RPBE run on Mg at the Σ3 (111)[1-10] symmetric tilt grain boundary in fcc Cu, one solute atom per 0.66 nm² (remark: only its sign in r2SCAN was checked against measurements) finished: Rice-Wang embrittlement energy per solute atom, signed negative for embrittlers and positive for cohesion enhancers, solute at its lowest-energy site on either fracture surface = -0.36 eV
PBEsol run on interstitial B at the Σ5 (210)[001] symmetric tilt grain boundary in CsCl-type RuAl, one solute atom per 1.19 nm² (remark: not checked against measurements) finished: change in Griffith work of interfacial separation per solute atom (Rice-Wang, negative if embrittling), solute kept at the site where cleavage finds it = -0.18 eV
r²SCAN run on Si at the Σ7 (321)[-111] symmetric tilt grain boundary in bcc Mo, one solute atom per 0.93 nm² (remark: only its sign was checked against measurements) finished: Rice-Wang embrittlement energy per solute atom, signed negative for embrittlers and positive for cohesion enhancers, solute at its lowest-energy site on either fracture surface = -0.53 eV, W_sep(segregated) − W_sep(clean), solute at the lowest-energy site on either fracture surface = -0.09 J/m^2
PBEsol run on S substituting for Cu at the metastable Σ5 (310)[001] symmetric tilt grain boundary in θ-CuAl2, solute coverage of one atom per 0.91 nm² (remark: not checked against measurements) finished: change in Griffith work of interfacial separation per solute atom (Rice-Wang, negative if embrittling), solute kept at the site where cleavage finds it = -0.82 eV
PBEsol run on interstitial B solute at the [001] Σ5 (210) symmetric tilt grain boundary in L1₂-structured Al3Sc, solute coverage of one atom per 1.12 nm² (remark: not checked against measurements) finished: Rice-Wang embrittlement energy per solute atom, signed negative for embrittlers and positive for cohesion enhancers, solute at its lowest-energy site on either fracture surface = 0.06 eV
r²SCAN run on sulfur at the Σ5 (001) twist grain boundary in face-centered cubic rhodium, solute coverage of one atom per 0.72 nm² (remark: only its sign was checked against measurements) finished: Rice-Wang embrittlement energy per solute atom, signed negative for embrittlers and positive for cohesion enhancers, solute at its lowest-energy site on either fracture surface = -2.73 eV, W_sep(segregated) − W_sep(clean), solute at the lowest-energy site on either fracture surface = -0.61 J/m^2
RPBE run on interstitial nitrogen at the coincidence boundary between B20-type CoSi(001) and the Ti-terminated TiN(111) surface, 1 solute per 1.15 nm², 6:15 surface unit cell match, twist angle 0°, TiN strain 1.5% and -2.4% (remark: the same calculation in r2SCAN missed its lab check; an idealized interface, with no sites tried inside the TiN; the interface was relaxed in a higher electronic state; the conductor would break within itself first) finished: Rice-Wang change in work of separation per solute atom, solute on the TiN fracture surface (negative if embrittling) = -1.88 eV
r²SCAN run on chlorine atom replacing aluminum at the Σ3 [1-10](111) symmetric tilt grain boundary in NiAl of CsCl type, 1 solute atom per 0.57 nm² (remark: not checked against measurements) finished: change in Griffith work of interfacial separation per solute atom (Rice-Wang, negative if embrittling), solute kept at the site where cleavage finds it = -3.68 eV, change in the Griffith work of interfacial separation due to the solute (solute left at the site where cleavage finds it) = -1.04 J/m^2, E_seg^FS (substitutional in bulk NiAl → as-cleaved surface site, negative = bound) = -4.69 eV
RPBE run on interfacial Co in the Ir(111)/N-TiN(111) coincidence interface (N-terminated TiN), 1 solute per 1.02 nm², 16:13 surface unit cell match, twist angle 13.9°, TiN strain 0.8% and 0.8% (remark: the same calculation in r2SCAN missed its lab check; an idealized interface, with no sites tried inside the TiN) finished: Rice-Wang change in work of separation per solute atom, solute on the TiN fracture surface (negative if embrittling) = 0.16 eV
PBEsol run on Mo in hcp Ru at the symmetric tilt grain boundary with boundary plane (10-13) and rotation axis [1-210], solute coverage of one atom per 0.67 nm² (remark: only its sign in r2SCAN was checked against measurements) finished: change in Griffith work of interfacial separation per solute atom (Rice-Wang, negative if embrittling), solute kept at the site where cleavage finds it = 0.22 eV
RPBE run on B-doped Σ3 (112)[1-10] symmetric tilt grain boundary of fcc Ir, solute coverage of one atom per 0.72 nm² (remark: only its sign in r2SCAN was checked against measurements) finished: Rice-Wang embrittlement energy per solute atom, signed negative for embrittlers and positive for cohesion enhancers, solute at its lowest-energy site on either fracture surface = -0.33 eV
PBEsol run on zirconium at the coincidence interface of copper (111) with silicon-terminated 3C-SiC(111), 1 solute per 0.72 nm², 13:9 surface unit cell match, twist angle 13.9°, SiC strain -1.4% and -1.4% (remark: the same calculation in r2SCAN missed its lab check; an idealized interface, with no sites tried inside the SiC; the conductor would break within itself first) finished: solute-induced change in the work of separation per solute atom in the Rice-Wang model, solute on the Cu side after fracture (negative = embrittling) = 0.70 eV
RPBE run on Co at the Mo(110)/TiN(111) coincidence interface with Ti-terminated TiN, 1 solute per 0.98 nm², 14:13 surface unit cell match, twist angle 0.8°, TiN strain 0.2% and -2.7% (remark: the same calculation in r2SCAN missed its lab check; an idealized interface, with no sites tried inside the TiN) finished: Rice-Wang change in work of separation per solute atom, solute on the TiN fracture surface (negative if embrittling) = 0.03 eV
rev-vdW-DF2 run on Cu substituting for Sc at the coincidence interface of Al3Sc(111) with two sheets of graphene, one solute in every 0.87 nm², 3:16 surface cells coincident, 30° twist, graphene lattice strained by 1.8% and 1.8% (remark: the same calculation in r2SCAN missed its lab check; an idealized interface, with no sites tried inside the graphene) finished: Rice-Wang change in work of separation per solute atom, solute on the Al3Sc fracture surface (negative if embrittling) = 0.00 eV
rev-vdW-DF2 run on H at the coincidence interface of Ir(111) with two sheets of graphene, one solute atom per 0.83 nm², matched at 13:16 surface cells, rotated by 13.9°, graphene strained by -0.5% and -0.5% (remark: the same calculation in r2SCAN missed its lab check; an idealized interface, with no sites tried inside the graphene) finished: solute-induced change in the work of separation per solute atom in the Rice-Wang model, solute on the Ir side after fracture (negative = embrittling) = -0.15 eV
RPBE run on fcc Al Σ9 (221)[1-10] symmetrical tilt grain boundary with Pb impurity, solute coverage of one atom per 0.96 nm² (remark: only its sign in r2SCAN was checked against measurements) finished: Rice-Wang embrittlement energy per solute atom, signed negative for embrittlers and positive for cohesion enhancers, solute at its lowest-energy site on either fracture surface = -1.40 eV
rev-vdW-DF2 run on interstitial H at the coincidence interface of C54 TiSi2(001) with two sheets of graphene, one solute atom per 0.59 nm², matched at 1:4 surface cells, rotated by 0.1°, graphene strained by -2.8% and -3.4%, with a the shortest axis and c the longest (remark: the same calculation in r2SCAN missed its lab check; an idealized interface, with no sites tried inside the graphene) finished: change in ideal cleavage energy per impurity atom with the impurity staying on graphene (Rice–Wang, negative if weakening) = 1.65 eV
RPBE run on interstitial N at the coincidence interface of NiAl(110) with Ta-terminated WC-type TaN(0001), one solute atom per 1.51 nm², matched at 13:20 surface cells, rotated by 16.1°, TaN strained by 1.5% and -0.6% (remark: the same calculation in r2SCAN missed its lab check; an idealized interface, with no sites tried inside the TaN; the conductor would break within itself first) finished: Rice-Wang change in work of separation per solute atom, solute on the TaN fracture surface (negative if embrittling) = -1.56 eV
PBEsol run on B interstitial at the coincidence-site interface between Si-terminated CoSi2(111) and N-terminated WC-type TaN(0001), 1 solute per 0.86 nm², 7:12 surface unit cell match, twist angle 10.9°, TaN strain -2.2% and -2.2% (remark: the same calculation in r2SCAN missed its lab check; an idealized interface, with no sites tried inside the TaN; a lower structure may exist; the clean interface may be only metastable; the conductor would break within itself first; the fracture surfaces are metastable) finished: Rice-Wang change in work of separation per solute atom, solute on the CoSi2 fracture surface (negative if embrittling) = 1.05 eV
rev-vdW-DF2 run on P substituting for Co at the coincidence interface of Si-terminated CoSi2(111) with two sheets of graphene, one solute in every 1.10 nm², 3:7 surface cells coincident, 10.9° twist, graphene lattice strained by 0.1% and 0.1% (remark: the same calculation in r2SCAN missed its lab check; an idealized interface, with no sites tried inside the graphene) finished: Rice-Wang change in work of separation per solute atom, solute on the CoSi2 fracture surface (negative if embrittling) = 0.04 eV
RPBE run on interstitial C at the (112)[1-10] symmetric tilt grain boundary in C11b WSi2, solute coverage of one atom per 0.82 nm² (remark: not checked against measurements) finished: Rice-Wang embrittlement energy per solute atom, signed negative for embrittlers and positive for cohesion enhancers, solute at its lowest-energy site on either fracture surface = -0.99 eV
RPBE run on C1 (CaF2-type) CoSi2 with Al substituted on Si sites at the Σ11 (113)[1-10] symmetric tilt grain boundary, solute coverage of one atom per 0.94 nm² (remark: not checked against measurements; the fracture surfaces are metastable) finished: change in Griffith work of interfacial separation per solute atom (Rice-Wang, negative if embrittling), solute kept at the site where cleavage finds it = 0.40 eV
PBEsol run on NiSi (MnP-type), (101) twin boundary, As on Si site, solute coverage of one atom per 1.01 nm² (remark: not checked against measurements; the fracture surfaces are metastable) finished: Rice-Wang embrittlement energy per solute atom, signed negative for embrittlers and positive for cohesion enhancers, solute at its lowest-energy site on either fracture surface = -1.03 eV
RPBE run on interstitial F at the coincidence interface of RuAl(110) with N-terminated TiN(111), 1 solute per 1.64 nm², 13:21 surface unit cell match, twist angle 11.3°, TiN strain 1.7% and -1.2% (remark: the same calculation in r2SCAN missed its lab check; an idealized interface, with no sites tried inside the TiN; a lower, rearranged form isn't counted) finished: Rice-Wang change in work of separation per solute atom, solute on the RuAl fracture surface (negative if embrittling) = -2.86 eV